Simulation summary

GGA-PBE run on trigonal AlBN2 [P3m1], +1.5% shear strain between [1-100] and [11-20] finished: energy relative to the unstrained cell = 0.734 meV/atom, shear stress = 1.869 GPa
PET-MAD-S 1.6+D3(BJ) (machine-learned potential) run on monoclinic NaSb (sodium antimonide) [P21/c], -1.6% biaxial strain in the (100) plane finished: energy relative to the unstrained cell = 2.615 meV/atom, mean in-plane stress, positive in tension = -0.956 GPa
rigid-ion Morse (force field) run on rhombohedral NiO (nickel oxide) [R-3m], +3.6% shear strain between [1-100] and [0001] finished: energy relative to the unstrained cell = 4.211 meV/atom, shear stress = 4.039 GPa
DFT-LDA run on tetragonal Sr2HfSnO6 (strontium hafnium tin oxide) [I4/m], -1% uniaxial strain along [110] finished: energy relative to the unstrained cell = 1.083 meV/atom, uniaxial stress, positive in tension = -2.707 GPa